First-principles data

ωB97M-V//r2SCAN+rVV10 with a CCSD(T) cluster correction predicts that the reaction GaCl3(g) + H* → GaCl2* + HCl(g) (exchange with a surface group; the two bonds swap partners) at a surface Ge atom on H-terminated Ge(110) (1.36 nm² supercell) (remark: not checked against measurements) has an activation barrier (from the adsorbed state) of 1.58 eV, a transition-state energy (relative to the separated reactants) of 0.95 eV, a reverse barrier (from the adsorbed products) of 1.10 eV and an overall barrier (largest rise from any state to a later one, desorption included) of 1.58 eV.
r2SCAN+rVV10 gives the ligand transfer F* + Hacac → acac* + HF, which hands acac to a top Si atom (originally bonded to 3 N and 1 F) on β-Si₃N₄(0001) surface terminated with 6.0 F and 6.0 NH per nm² (1.50 nm² supercell) (remark: this method missed its lab check on barriers) an activation barrier (from the adsorbed state) of 2.02 eV, a transition-state energy (relative to the separated reactants) of 1.46 eV, a reverse barrier (from the adsorbed products) of 1.16 eV and an overall barrier (largest rise from any state to a later one, desorption included) of 2.02 eV.
r2SCAN+rVV10 gives the etch step (*GeH)(*Si)2Si(OH) + HF(g) → (*GeH)(*Si)SiF(OH) + *SiH (HF breaking the Si-Si back bond) on Si₀.₅Ge₀.₅(100) with mixed Si-OH/Ge-H dimer termination, on alternate sides of the row (before the step the site Si has bonds of 1.66 (to O), 2.35 and 2.37 (to Si) and 2.47 Å (to Ge), 1.22 nm² slab cell) (remark: this method missed its lab check on barriers; one random arrangement of the alloy) an activation barrier (from the adsorbed state) of 1.68 eV, a transition-state energy (relative to the separated reactants) of 0.98 eV and a reverse barrier of 2.04 eV.
rev-vdW-DF2 on r2SCAN+rVV10 geometries predicts that the reaction Ti-O + H2 → Ti-H + H-O of one molecule with one Ti-O bond in SrTiO₃ glass (single representative site, bond length 1.74 Å, nearest neighbors 5 O for the attacked Ti and 1 Ti and 3 Sr for the leaving O, whose other bonds lie at 111°, 127° and 142° to the breaking bond) (remark: barely checked against measurements; a learned potential made the glass; other bonds change too; probably about 0.2 eV too low, to judge by coupled cluster on molecules; the search is unsure in glasses with a metal; reducing the cations instead may be far more favourable; includes the molecule's move from another atom, where it may react more easily; the attacked bond doesn't fully break) has an activation barrier (from the molecule's lowest state beside the bond) of 1.07 eV.
r2SCAN+rVV10 gives the etch step HF(g) → F (on 1 Mo) + H (on 1 N) (HF splitting its H-F bond, starting over Mo and N) on bare β-Mo2N(001) (1.44 nm² cell) (remark: not checked against measurements; its electronic state is in doubt; r2SCAN+rVV10's magnetism here may be an artefact; the surface is metastable, as it has a lower form) an activation barrier (from the adsorbed state) of 0.07 eV, a transition-state energy (relative to the separated reactants) of -0.46 eV and a reverse barrier of 0.84 eV.
rev-vdW-DF2//r2SCAN+rVV10 predicts that the reaction AsH3(g) → AsH2* + H* (dissociative adsorption; AsH2 goes to the Ge atom and H to the P atom) at the two atoms of one dimer (bare Ge and bare P) on clean Ge(001) 2×1 (2.56 nm² supercell) (remark: r2SCAN+rVV10 missed its lab check on barriers; the adsorbed state is at another site) has an activation barrier (from the adsorbed state) of 0.79 eV.
r2SCAN+rVV10 predicts that the reaction N-H* + GaMe3 → N-GaMe2* + CH4 (first ligand exchange) on TiN(111), with a full layer of NH in the places of the next N (0.93 nm² cell) (remark: this method missed its lab check on barriers) has an activation barrier (from the adsorbed state) of 0.99 eV, a transition-state energy (relative to the separated reactants) of 0.38 eV, a reverse barrier (from the adsorbed products) of 1.74 eV and an overall barrier (largest rise from any state to a later one, desorption included) of 0.99 eV.
r2SCAN+rVV10 gives the etch step *PH2 + *PH → *P + PH3(g) (PH3 forming from PH2 and a neighbouring PH; once the site has reacted with 3 HBr) on unpassivated GaP(110) surface (cell area 1.25 nm²) (remark: not checked against measurements; the initial surface may have a lower form) an activation barrier of 2.04 eV.
PBE0-D3(BJ) on r2SCAN+rVV10 geometries predicts that the reaction In-O + NH3 → In-NH2 + H-O of one molecule with one In-O bond in amorphous In2O3 (at one 2.1 Å bond picked for a low transition state, with the attacked In bonded to 5 O, and the leaving O to 4 In at angles of 109°, 122° and 123° to the bond) (remark: barely checked against measurements; a learned potential made the glass; other bonds change too; probably about 0.2 eV too low, to judge by coupled cluster on molecules; the search is unsure in glasses with a metal; includes the molecule's move from another atom, where it may react more easily; leaves out any barrier to the bond's final parting) has an activation barrier (from the molecule's lowest state beside the bond) of 0.18 eV.
RPBE//r2SCAN+rVV10 gives the ligand transfer F* + B(CH3)3 → CH3* + BF(CH3)2, which hands CH3 to a top Hf atom (originally bonded to 6 F) on glassy HfF₄ (1.39 nm² supercell) (remark: r2SCAN+rVV10 missed its lab check on barriers; a lower path may exist; one site of one small amorphous model) an activation barrier (from the adsorbed state) of 1.15 eV, a transition-state energy (relative to the separated reactants) of 1.28 eV, a reverse barrier (from the adsorbed products) of 0.07 eV and an overall barrier (largest rise from any state to a later one, desorption included) of 1.28 eV.
r2SCAN+rVV10 predicts that the reaction Cl* + H* → HCl(g) (recombinative desorption) at two top atoms that face each other across a trough (Al-Cl and N-H) on otherwise clean AlN(10-10) (1.23 nm² cell) (remark: this method missed its lab check on barriers; no saddle was found) has an activation barrier of 3.30 eV.
ωB97M-V//r2SCAN+rVV10 gives the reaction O-SiH2Cl* + H2O → O-SiH2(OH)* + HCl (co-reactant's ligand exchange; following O-H* + SiH2Cl2 → O-SiH2Cl* + HCl; the grafted Si is bonded to one O of the surface) on amorphous InGaZnO4 with 6.9 OH per nm² (1.16 nm² cell) (remark: r2SCAN+rVV10 missed its lab check on barriers; one patch of a glass that a learned potential made; other bonds change too; the saddle covers only part of the step) an activation barrier (from the adsorbed state) of 1.21 eV, a transition-state energy (relative to the separated reactants) of 0.50 eV and a reverse barrier (from an intermediate) of 1.21 eV.
RPBE//r2SCAN+rVV10 gives the etch step *Al + *OH + HBr(g) → *Al-Br + H2O(g) (HBr turning OH into H2O) on amorphous Al2O3 with 7.2 OH per nm² (1.11 nm² cell) (remark: not checked against measurements; a higher saddle may lie on the way; a lower path may exist; one patch of a glass that a learned potential made; other bonds change too; the saddle covers only a later part of the step; the surface is metastable, as it has a lower form) an activation barrier (from the adsorbed state) of 0.14 eV.
rev-vdW-DF2//r2SCAN+rVV10 predicts that the etch step (*O)SiF3 + HF(g) + NH3(g) → *OH + NH3(g) + SiF4(g) (HF breaking the last Si-O back bond, with NH3 as the proton's relay; once the site has reacted with 2 HF) on non-crystalline SiO₂ with free OH at an areal density of 1.4 nm⁻² (initial d(Si-F) = 1.56, 1.57, 1.58 Å and d(Si-O) = 1.59 Å at the reacting Si, 1.59 Å bond broken, cell area 1.45 nm²) (remark: r2SCAN+rVV10 missed its lab check on barriers; a barrierless path may exist; a higher saddle may lie on the way; one patch of a glass that a learned potential made; one site of one small amorphous model; the saddle covers only a later part of the step; the surface is metastable, as it has a lower form) has an activation barrier (from the start of the path) of 0.49 eV, a transition-state energy (relative to the separated reactants) of -1.04 eV and an overall barrier (largest rise from any state to a later one, desorption included) of 1.56 eV.
ωB97M-V//r2SCAN+rVV10 gives the reaction C3H8(g) → CH(CH3)2* + H* (dissociative adsorption; CH(CH3)2 goes to the Ga atom and H to the N atom) at two top atoms that face each other across a trough (bare Ga and bare N) on bare GaN(101̄0) (1.32 nm² supercell) (remark: r2SCAN+rVV10 missed its lab check on barriers) an activation barrier (from the adsorbed state) of 0.96 eV, a transition-state energy (relative to the separated reactants) of 0.44 eV, a reverse barrier of 1.62 eV and an overall barrier (largest rise from any state to a later one) of 0.96 eV.
RPBE//r2SCAN+rVV10 predicts that the ligand transfer F* + SiH2Cl2 → Cl* + SiH2FCl, which hands Cl to a top Zn atom (originally bonded to 4 F and 1 O) on fluorinated wurtzite ZnO(101̄0) with 11.9 F/nm² (1.34 nm² supercell) (remark: r2SCAN+rVV10 missed its lab check on barriers; the surface is metastable, as it has a lower form) has an activation barrier (from the adsorbed state) of 0.63 eV, a transition-state energy (relative to the separated reactants) of 1.01 eV, a reverse barrier (from the adsorbed products) of 1.44 eV and an overall barrier (largest rise from any state to a later one, desorption included) of 1.01 eV.
HSE06-D3(BJ)//r2SCAN+rVV10 predicts that the reaction Si-H* + Si(NMe2)4 → Si-Si(NMe2)3* + HNMe2 (ligand exchange on a hydrogen-ended surface) on Si(100)-(2×1):H (one H per dimer atom) (cell area 1.18 nm²) (remark: not checked against measurements; a higher saddle may lie on the way; the saddle covers only part of the step) has an activation barrier (from the adsorbed state) of 1.79 eV, a transition-state energy (relative to the separated reactants) of 1.09 eV, a reverse barrier (from the adsorbed products) of 1.65 eV and an overall barrier (largest rise from any state to a later one, desorption included) of 1.79 eV.
r2SCAN+rVV10 predicts that the reaction Ti(OiPr)4 → Ti(OiPr)3* + OiPr* (dissociative adsorption) on bare anatase TiO2(101) (1.16 nm² cell) (remark: this method missed its lab check on barriers; a higher saddle may lie on the way; crowded by its periodic images; the saddle covers only a later part of the step) has an activation barrier (from the adsorbed state) of 0.05 eV, a transition-state energy (relative to the separated reactants) of -2.54 eV and an overall barrier (largest rise from any state to a later one) of 0.05 eV.
rev-vdW-DF2//r2SCAN+rVV10 gives the reaction CH3(g) + H* → CH4(g) (abstraction by a radical) at a surface N atom on H-covered InN(000-1) (H on three top atoms in four, 1.30 nm² cell) (remark: r2SCAN+rVV10 missed its lab check on barriers) an activation barrier (from the adsorbed state) of 0.29 eV, a transition-state energy (relative to the separated reactants) of 0.08 eV and a reverse barrier (from the adsorbed products) of 0.35 eV.
HSE06-D3(BJ)//r2SCAN+rVV10 with a ωB97M-V cluster correction predicts that the reaction SiH2Cl2(g) → SiH2Cl* + Cl* (dissociative adsorption; SiH2Cl goes to the Ge atom and Cl to the Sn atom) at neighbouring atoms of two dimers in one row (bare Ge and bare Sn) on hydrogen-passivated (2×1) reconstruction of the germanium (001) surface, outside the reaction site (2.56 nm² supercell) (remark: r2SCAN+rVV10 missed its lab check on barriers) has an activation barrier (from the adsorbed state) of 0.63 eV, a transition-state energy (relative to the separated reactants) of -0.05 eV, a reverse barrier of 1.79 eV and an overall barrier (largest rise from any state to a later one) of 0.63 eV.
HSE06-D3(BJ)//r2SCAN+rVV10 gives the etch step HF(g) → F (on 1 W) + H (on 1 O) (HF splitting its H-F bond, starting over W and O) on adsorbate-free m-WO₃(001) (1.08 nm² supercell) (remark: not checked against measurements) an activation barrier (from the adsorbed state) of 0.25 eV, a transition-state energy (relative to the separated reactants) of -0.29 eV and an overall barrier (largest rise from any state to a later one) of 0.25 eV.
RPBE//r2SCAN+rVV10 gives the etch step COF2(g) → COF (on 1 Mg and 1 O) + F (on 2 Mg), with the surface's Mg-O parted (COF2 breaking its C-F bond) on unpassivated MgO(100) surface (cell area 1.41 nm²) (remark: not checked against measurements; a lower path may exist; the path starts from an adduct; the saddle covers only a later part of the step; the saddle may be that of another motion) an activation barrier (from the start of the path) of 0.31 eV and a transition-state energy (relative to the separated reactants) of -0.18 eV.
HSE06-D3(BJ)//r2SCAN+rVV10 gives the reaction Fe(CO)5 → Fe(CO)4* + CO (neutral ligand's displacement) on hydroxylated (1̄11) surface of monoclinic HfO₂, bearing 2.3 terminal and 2.3 bridging OH groups per square nanometre (1.31 nm² supercell) (remark: not checked against measurements) an activation barrier (from the adsorbed state) of 1.40 eV, a transition-state energy (relative to the separated reactants) of 0.47 eV, a reverse barrier (from the adsorbed products) of 0.58 eV and an overall barrier (largest rise from any state to a later one, desorption included) of 1.40 eV.
r2SCAN on r2SCAN+rVV10 geometries gives the reaction Sn-O + NH3 → Sn-NH2 + H-O of one molecule with one Sn-O bond in amorphous ZnSnO3 (at one 2.03 Å bond picked as typical, with the attacked Sn bonded to 6 O, and the leaving O to 1 Zn and 2 Sn at angles of 106° and 128° to the bond) (remark: barely checked against measurements; a learned potential made the glass; other bonds change too; probably about 0.2 eV too low, to judge by coupled cluster on molecules; the search is unsure in glasses with a metal; includes the molecule's move from another atom, where it may react more easily; a higher saddle may lie on the way) an activation barrier (from the molecule's lowest state beside the bond) of 1.28 eV.